Simulation summary

Calculations on the Zr_W defect in wolfram [Im-3m] (1 out of 32) with revTPSS yield a density of states within about 0.4 eV of the Fermi energy of 0.448 states/eV per atom. With r2SCAN meta-GGA, we obtain for HfZrMnSi2 [C2/m] a bulk modulus of 168 GPa. With HSE06 hybrid DFT, we obtain for Ga5N2P3 (100) [Imm2] (slab thickness = 3.6 Å) a calculated direct gap E_g,dir of 3.361 eV. Calculations on the Zr_Al× defect (site 2 of 3) in Zr2NiAl8 [P4/mmm] (44-site supercell, all Δμ = 0 relative to the elemental phases) with optB88-vdW (remark: doubtful: it includes the strain energy of another functional's geometry) yield an E_form of 0.4 eV. Calculations on Ir4Cu3O12 [Im-3] with AM05+U yield a density of states within about 0.4 eV of the Fermi energy of 0.790 states/eV per atom. With optB88-vdW, we obtain for the (100) surface of Ir5Rh4 [I4/mmm] (8.1 Å film) (remark: doubtful) a density of states within about 0.2 eV of the Fermi energy of 1.364 states/eV per atom. With r2SCAN+SOC, we obtain for the Sr_Ba× defect (next to 4 Ba and 4 Sr) in Ba5Sr4 [I4/mmm] (Ba-rich limit, 27-atom supercell) (remark: doubtful: it includes the strain energy of another functional's geometry) an E_form of 0.0 eV. With r2SCAN meta-GGA, we obtain for Hg3Zn5S3Se5 [P3m1] a lattice parameter a of 4.052 Å and a cell parameter along the c axis of 26.88 Å.